Calculated properties

K (space group Im-3m, no. 229), r2SCAN structure by HSE06 → specific Sharvin conductance, (001) plane 0.328 ×10¹⁵ S/m², specific Sharvin conductance, (110) plane 0.327 ×10¹⁵ S/m², specific Sharvin conductance, (111) plane 0.327 ×10¹⁵ S/m²
C40 VSi2 (space group P6222) by r2SCAN + spin-orbit coupling (remark: not checked against measurements) → specific Sharvin conductance, (0001) plane 0.407 ×10¹⁵ S/m², specific Sharvin conductance, (10-10) plane 0.404 ×10¹⁵ S/m², specific Sharvin conductance, (11-20) plane 0.409 ×10¹⁵ S/m², specific Sharvin conductance, (10-11) plane 0.437 ×10¹⁵ S/m², ⟨G/A⟩ in the ballistic limit, averaged over all plane normals 0.428 ×10¹⁵ S/m²
α′-Ag3In (space group Pm-3m) by r2SCAN + spin-orbit coupling (remark: not checked against measurements) → specific Sharvin conductance, (001) plane 0.785 ×10¹⁵ S/m², specific Sharvin conductance, (110) plane 0.837 ×10¹⁵ S/m², specific Sharvin conductance, (111) plane 0.822 ×10¹⁵ S/m², ⟨G/A⟩ in the ballistic limit, averaged over all plane normals 0.816 ×10¹⁵ S/m²
YCu4In (space group F-43m, no. 216), r2SCAN structure by r2SCAN + spin-orbit coupling (remark: its Fermi surface is small, so slight doping could change this greatly) → specific Sharvin conductance, (001) plane 0.0278 ×10¹⁵ S/m², specific Sharvin conductance, (110) plane 0.0291 ×10¹⁵ S/m², specific Sharvin conductance, (111) plane 0.0293 ×10¹⁵ S/m²
CeMg2Si2-type BaPd2As2, r2SCAN structure by r2SCAN + spin-orbit coupling → specific Sharvin conductance, (001) plane 0.266 ×10¹⁵ S/m², specific Sharvin conductance, (100) plane 0.322 ×10¹⁵ S/m², specific Sharvin conductance, (110) plane 0.395 ×10¹⁵ S/m², specific Sharvin conductance, (101) plane 0.330 ×10¹⁵ S/m², specific Sharvin conductance, (111) plane 0.370 ×10¹⁵ S/m²
Zr2Au (space group I4/mmm, no. 139), r2SCAN structure by LAK (remark: the lattice has imaginary phonons at 295 K in one or more functionals) → specific Sharvin conductance, (001) plane 0.329 ×10¹⁵ S/m², specific Sharvin conductance, (100) plane 0.383 ×10¹⁵ S/m², specific Sharvin conductance, (110) plane 0.377 ×10¹⁵ S/m², specific Sharvin conductance, (101) plane 0.378 ×10¹⁵ S/m², specific Sharvin conductance, (111) plane 0.376 ×10¹⁵ S/m²
C14 WBe2, r2SCAN structure by r2SCAN + spin-orbit coupling → specific Sharvin conductance, (0001) plane 0.400 ×10¹⁵ S/m², specific Sharvin conductance, (10-10) plane 0.299 ×10¹⁵ S/m², specific Sharvin conductance, (11-20) plane 0.306 ×10¹⁵ S/m², specific Sharvin conductance, (10-11) plane 0.326 ×10¹⁵ S/m²
anti-NiAs-type NbN, r2SCAN structure by PBEsol → specific Sharvin conductance, (0001) plane 0.386 ×10¹⁵ S/m², specific Sharvin conductance, (10-10) plane 0.299 ×10¹⁵ S/m², specific Sharvin conductance, (11-20) plane 0.309 ×10¹⁵ S/m², specific Sharvin conductance, (10-11) plane 0.330 ×10¹⁵ S/m²
La3Pd4Ge4 (space group Immm), r2SCAN structure, axes a < b < c by HSE06 → specific Sharvin conductance, (001) plane 0.237 ×10¹⁵ S/m², specific Sharvin conductance, (100) plane 0.537 ×10¹⁵ S/m², specific Sharvin conductance, (010) plane 0.411 ×10¹⁵ S/m², specific Sharvin conductance, (110) plane 0.482 ×10¹⁵ S/m², specific Sharvin conductance, (101) plane 0.534 ×10¹⁵ S/m², specific Sharvin conductance, (011) plane 0.409 ×10¹⁵ S/m²
Sn4As3 (space group R-3m, no. 166), r2SCAN structure by r2SCAN + spin-orbit coupling (remark: without dispersion, so weakly bound layers or chains may lie too far apart) → specific Sharvin conductance, (0001) plane 0.294 ×10¹⁵ S/m², specific Sharvin conductance, (10-10) plane 0.427 ×10¹⁵ S/m², specific Sharvin conductance, (11-20) plane 0.435 ×10¹⁵ S/m², specific Sharvin conductance, (10-11) plane 0.423 ×10¹⁵ S/m²
PdTe2 (space group P-3m1), r2SCAN structure by HSE06 (remark: without dispersion, so weakly bound layers or chains may lie too far apart) → specific Sharvin conductance, (0001) plane 0.496 ×10¹⁵ S/m², specific Sharvin conductance, (10-10) plane 0.519 ×10¹⁵ S/m², specific Sharvin conductance, (11-20) plane 0.523 ×10¹⁵ S/m², specific Sharvin conductance, (10-11) plane 0.508 ×10¹⁵ S/m²
NiSb2 (space group Pnnm), r2SCAN structure, axes c < a < b by r2SCAN + spin-orbit coupling → specific Sharvin conductance, (111) plane 0.506 ×10¹⁵ S/m²
LaRhGe2 (space group Cmcm, no. 63), r2SCAN structure, axes c < a < b by r2SCAN → specific Sharvin conductance, (111) plane 0.589 ×10¹⁵ S/m²
ZrCuSi (space group Pnma, no. 62), r2SCAN structure, axes b < a < c by HSE06 → specific Sharvin conductance, (111) plane 0.362 ×10¹⁵ S/m²
bcc Ta, r2SCAN structure by HSE06 → specific Sharvin conductance, (001) plane 1.72 ×10¹⁵ S/m², specific Sharvin conductance, (110) plane 1.65 ×10¹⁵ S/m², specific Sharvin conductance, (111) plane 1.66 ×10¹⁵ S/m²
Ga (space group Cmcm), r2SCAN structure, axes a < c < b by r2SCAN (remark: the lattice has imaginary phonons at 295 K in one or more functionals) → specific Sharvin conductance, (001) plane 1.22 ×10¹⁵ S/m², specific Sharvin conductance, (100) plane 0.899 ×10¹⁵ S/m², specific Sharvin conductance, (010) plane 0.974 ×10¹⁵ S/m², specific Sharvin conductance, (110) plane 0.916 ×10¹⁵ S/m², specific Sharvin conductance, (101) plane 1.09 ×10¹⁵ S/m², specific Sharvin conductance, (011) plane 1.16 ×10¹⁵ S/m²
h-Al2Ti, with the a axis shorter than b by r2SCAN + spin-orbit coupling (remark: not checked against measurements) → specific Sharvin conductance, (001) plane 0.327 ×10¹⁵ S/m², specific Sharvin conductance, (100) plane 0.473 ×10¹⁵ S/m², specific Sharvin conductance, (010) plane 0.401 ×10¹⁵ S/m², specific Sharvin conductance, (110) plane 0.459 ×10¹⁵ S/m², specific Sharvin conductance, (101) plane 0.422 ×10¹⁵ S/m², specific Sharvin conductance, (011) plane 0.335 ×10¹⁵ S/m²
LiIrB (space group Fddd, no. 70), r2SCAN structure, axes a < b < c by LAK → specific Sharvin conductance, (001) plane 0.0920 ×10¹⁵ S/m², specific Sharvin conductance, (100) plane 0.124 ×10¹⁵ S/m², specific Sharvin conductance, (010) plane 0.158 ×10¹⁵ S/m², specific Sharvin conductance, (110) plane 0.141 ×10¹⁵ S/m², specific Sharvin conductance, (101) plane 0.129 ×10¹⁵ S/m², specific Sharvin conductance, (011) plane 0.142 ×10¹⁵ S/m²
MgCu2-type SrAl2 (space group Fd-3m, no. 227), r2SCAN structure by HSE06 → specific Sharvin conductance, (001) plane 0.591 ×10¹⁵ S/m², specific Sharvin conductance, (110) plane 0.568 ×10¹⁵ S/m², specific Sharvin conductance, (111) plane 0.549 ×10¹⁵ S/m²
SrAl2Si2 (space group P-3m1), r2SCAN structure by PBEsol → specific Sharvin conductance, (0001) plane 0.0795 ×10¹⁵ S/m², specific Sharvin conductance, (10-10) plane 0.135 ×10¹⁵ S/m², specific Sharvin conductance, (11-20) plane 0.137 ×10¹⁵ S/m², specific Sharvin conductance, (10-11) plane 0.127 ×10¹⁵ S/m²
LuIrGe (space group Pnma), r2SCAN structure, axes b < a < c by r2SCAN + spin-orbit coupling → specific Sharvin conductance, (111) plane 0.211 ×10¹⁵ S/m²
Y2Cu2In (space group P4/mbm, no. 127), r2SCAN structure by LAK → specific Sharvin conductance, (001) plane 0.677 ×10¹⁵ S/m², specific Sharvin conductance, (100) plane 0.446 ×10¹⁵ S/m², specific Sharvin conductance, (110) plane 0.424 ×10¹⁵ S/m², specific Sharvin conductance, (101) plane 0.679 ×10¹⁵ S/m², specific Sharvin conductance, (111) plane 0.663 ×10¹⁵ S/m²
Nb3Te4 (space group P63/m), r2SCAN structure by PBEsol (remark: without dispersion, so weakly bound layers or chains may lie too far apart) → specific Sharvin conductance, (0001) plane 0.295 ×10¹⁵ S/m², specific Sharvin conductance, (10-10) plane 0.0600 ×10¹⁵ S/m², specific Sharvin conductance, (11-20) plane 0.0587 ×10¹⁵ S/m², specific Sharvin conductance, (10-11) plane 0.275 ×10¹⁵ S/m²
Rh5Ge3 (space group Pbam, no. 55), r2SCAN structure, axes c < a < b by LAK → specific Sharvin conductance, (111) plane 0.411 ×10¹⁵ S/m²